Computed values

| Formula | Space group | System | Functional | Remark | Result |
|---|---|---|---|---|---|
| K₂Rb₂Ge₈Si | I4mm | - | r2SCANh | - | calculated band-gap energy 1.77 eV |
| Fm-3m Ag(100) on Ia-3d Y3Al5O12(110) | - | - | r2SCAN+rVV10 with HSE06 band edges | this method failed a lab check: a barrier's change between two metals on one substrate | barrier height ΦBn 2.80 eV; barrier height ΦBp 3.45 eV |
| La(001) on YF3(010) (β-YF3 structure) | - | - | r2SCAN+rVV10 with HSE06 band edges | - | barrier height ΦBn 2.22 eV |
| Im-3m W(100) on Fm-3m NaF(100) | - | - | r2SCAN+rVV10 | - | closest atomic contact across the interface 2.34 Å; interfacial dipole energy 3.30 eV |
| Fm-3m Al(110) on Fm-3m NaI(110), fit 3 | - | - | r2SCAN+rVV10 with HSE06 band edges | this method failed a lab check: a barrier's change between two metals on one substrate | barrier height ΦBn 1.74 eV; barrier height ΦBp 2.73 eV |
| Ga₂Li₃BTe₂S₄ | I-42d | - | r²SCAN | - | formation enthalpy -0.88 eV atom⁻¹ |
| Au₃Ta in contact with HfO₂ | - | - | r²SCAN | a learned potential made the glass | work function of the separated electrode 4.64 eV; unrelaxed work of adhesion 1.08 J/m2 |
| interface between TiAl(101) and polar orthorhombic hafnia-type HfO₂(210) | - | - | r2SCAN+rVV10 | - | interlayer distance at the interface 1.91 Å |
| Cr₅B₆ | Cmmm | (170)-oriented surface | r²SCAN | - | workfunction 5.08 eV |
| hexagonal Sm(0001) on top of hexagonal GaN(0001)A | - | - | r2SCAN+rVV10 | this method failed a lab check: work of separation | separation work 3.48 J/m2 |
| cubic Na₂Se(111) on top of cubic CdS(110) | - | - | r2SCAN+rVV10 | - | separation work 0.430 J/m2; closest atomic contact across the interface 2.62 Å; interfacial dipole energy -2.02 eV |
| rhombohedral SrSn₂As₂(0001) on top of orthorhombic ZnSb(100) | - | - | r2SCAN+rVV10 | - | closest atomic contact across the interface 3.20 Å; interfacial dipole energy -0.337 eV |
| trigonal MgI₂(0001) grown on tetragonal AlInAs₂(100) [zincblende (110)] | - | - | r2SCAN+rVV10 with HSE06 band edges | - | valence band offset of MgI₂ with respect to AlInAs₂ -1.48 eV; conduction band offset of MgI₂ with respect to AlInAs₂ 1.26 eV |
| junction between GaSb and InAlAs (In fraction 0.5) (substrate: In₀.₅₅Ga₀.₄₅As(001)) | - | - | HSE06 + SOC | - | conduction band offset of In₀.₅Al₀.₅As with respect to GaSb -0.370 eV; valence band offset of GaSb with respect to In₀.₅Al₀.₅As 1.14 eV; calculated Eg(GaSb) 0.650 eV; calculated Eg(In₀.₅Al₀.₅As) 1.42 eV |
| RuW₆C₇ | P-6 | - | r²SCAN | - | magnetic moment 0.00 μB per atom |
| In₂PtSr | Cmcm | - | r²SCAN | - | magnetic moment 0.00 μB per atom |
| Cmcm CaSO4(010) on P63mc CdS(11-20) | - | - | r2SCAN+rVV10 with HSE06 band edges | - | valence band offset of CaSO₄ with respect to CdS -2.26 eV; conduction band offset of CaSO₄ with respect to CdS 3.76 eV |
| trigonal La₂O₃(0001) on top of orthorhombic BaTiO₃(100) | - | - | r2SCAN+rVV10 | - | separation work 1.65 J/m2; closest atomic contact across the interface 1.91 Å; interfacial dipole energy -1.40 eV |
| CrW₄ | I4/mmm | - | r²SCAN | - | density ρ 17.36 g/cm^3; E_compound − E_competing phases 99 meV atom⁻¹; cohesive energy of the solid 6.97 eV atom⁻¹; density of states at the Fermi level 0.45 per eV per atom |
| Fm-3m Ag(111) on F-43m BeS(110) | - | - | r2SCAN+rVV10 | this method failed a lab check: work of separation | separation work 0.502 J/m2 |
| Mg(10-10)/1L SnSe contact | - | - | r2SCAN+rVV10 with HSE06 band edges | this method failed a lab check: a barrier's change between two contacts, against spectra | barrier height ΦBn 0.386 eV; barrier height ΦBp 1.16 eV |
| cubic BaZrO₃(110) on top of hexagonal Ba₄Ta₂O₉(10-10) | - | - | r2SCAN+rVV10 | - | separation work 0.711 J/m2; closest atomic contact across the interface 2.54 Å; interfacial dipole energy 0.574 eV |
| Fm-3m KF(100) on I-42d MgSiAs2(001) | - | - | r2SCAN+rVV10 | - | separation work 0.136 J/m2; closest atomic contact across the interface 3.06 Å; interfacial dipole energy -0.270 eV |
| orthorhombic AlGaN₂(110) [wurtzite (10-10)] grown on tetragonal YVO₄(110), lattice match 2 | - | - | r2SCAN+rVV10 with HSE06 band edges | - | valence band offset of AlGaN₂ with respect to YVO₄ 2.40 eV; conduction band offset of AlGaN₂ with respect to YVO₄ 2.33 eV |
| Al0.125Ga0.875As/AlAs0.375P0.625 on GaAs(001) | - | - | HSE06 + SOC | - | conduction band offset of AlAs₀.₃₇₅P₀.₆₂₅ with respect to Al₀.₁₂₅Ga₀.₈₇₅As -0.253 eV; valence band offset of Al₀.₁₂₅Ga₀.₈₇₅As with respect to AlAs₀.₃₇₅P₀.₆₂₅ 0.709 eV; calculated Eg(Al₀.₁₂₅Ga₀.₈₇₅As) 1.44 eV; calculated Eg(AlAs₀.₃₇₅P₀.₆₂₅) 1.90 eV |
| orthorhombic SrZrO₃(010) on top of tetragonal BaTiO₃(100) | - | - | r2SCAN+rVV10 | - | separation work 3.10 J/m2; closest atomic contact across the interface 1.92 Å; interfacial dipole energy -2.87 eV |
| GaNiHf₆Sb | P-6 | - | r²SCAN | - | magnetic moment 0.00 μB per atom |
| orthorhombic Hf₃AlN(010) on top of trigonal Si₃N₄(10-10) | - | - | r2SCAN+rVV10 | - | closest atomic contact across the interface 2.14 Å; interfacial dipole energy -1.77 eV |
| cubic BP(100) grown on 4H SiC(10-10), lattice match 3 | - | - | r2SCAN+rVV10 with HSE06 band edges | - | valence band offset of BP with respect to SiC 0.790 eV; conduction band offset of BP with respect to SiC -0.402 eV |
| Fm-3m Al(111) on Ibam Ba2ZnSb2(010) | - | - | r2SCAN+rVV10 | this method failed a lab check: work of separation | separation work 0.814 J/m2 |
| vertical SiH/BiBrTe heterostructure of monolayers | - | - | r2SCAN+rVV10 | - | E_bind 7.69 meV Å⁻²; van der Waals gap 2.88 Å; interface dipole potential step -0.0176 eV |
| Zn₂BeP₂ | P4₂/nmc | - | an optimally tuned hybrid with spin-orbit coupling | - | calculated band-gap energy 1.60 eV |